r2SCAN meta-GGA run on Cl diffusion along the Σ9 (221)[1-10] symmetric tilt grain boundary in fcc Cu (remark: this method missed its lab check) finished: Em of the substitutional Cl–Cu vacancy pair along [1-10] = 0.64 eV, Em of the substitutional Cl–Cu vacancy pair along [11-4] = 0.72 eV, migration energy of the Cl interstitial or interstitialcy along [11-4] = 0.62 eV